Crystal & Space group & System & Theory & Remark & Result \\
\hline
gold germanide (Au$_{3}$Ge) & Imm2 & - & rMS-RPBEl & - & density of states within about 0.2 eV of the Fermi level 0.357 states/eV per atom; mean Fermi velocity 7.789 10⁵ m/s; energy relative to the Pmmn structure -0.41 meV/atom \\
intermetallic Y$_{3}$In$_{4}$Al$_{2}$ & C2/m & - & DFT (r2SCAN) & doubtful & density of states within about 0.2 eV of the Fermi level 0.333 states/eV per atom \\
copper gallium fluoride (CuGaF$_{4}$) & P-43m & at 4 GPa & DFT-PBEsol & - & density of states within about 0.2 eV of the Fermi level 1.293 states/eV per atom \\
Pb$_{3}$Ge$_{2}$Sn & I-4m2 & - & DFT (LDA) & - & density of states within about 0.2 eV of the Fermi level 0.264 states/eV per atom \\